First-principles data

NbSiTa in Fmmm, orthorhombic was studied in r2SCAN, where its Fermi-level density of states g(E_F) in the presence of SOC equals 0.45 per eV per atom and its cohesion energy calculated with SO coupling equals 6.80 eV atom⁻¹.
Within r2SCAN, Hf2MnGa6 in C2/m is found to have a Fermi-level density of states g(E_F) in the presence of SOC of 0.34 per eV per atom.